- HfNbSe<sub>2</sub>Te<sub>2</sub> (space group P3m1): BEEF-vdW formation energy per atom -0.8 eV/atom